[rev-vdW-DF2] transition-state structure for H diffusing into CoSi(100) (Co/Si termination), the most weakly bound atom of an adsorbed layer of 10.3 H atoms/nm² (8 per cell), with the others left on the surface, between its most stable site up to 2.15 Å deep and that 2.15 to 4.3 Å deep: vertical position of H above the clean surface's outermost atoms = -2.76 angstrom, closest hydrogen–cobalt contact distance = 1.48 angstrom, closest hydrogen–silicon contact distance = 1.66 angstrom, distance from H to its nearest H neighbor in the adlayer = 5.00 angstrom, H Bader charge = -0.43 e